(1 0 0)-oriented monoclinic NbPd surface (C2/m), 4.5-Å-thick slab by DFT-LDA (remark: doubtful: it includes the strain energy of another functional's geometry) => surface energy 2.07 J/m2